Task: estimate the PBEsol result for Na2PbSiSe4 (space group I-42m) (remark: doubtful).
Answer: mean electron effective mass 0.54 m_e

Task: estimate the PBEsol result for RbAlHf2O6 (space group P4/mmm).
Answer: shear modulus (Hill average) 86.21 GPa, Young's modulus (Hill average) 219.1 GPa, elastic constant C11 332.6 GPa, elastic constant C12 93.87 GPa and elastic constant C13 46.56 GPa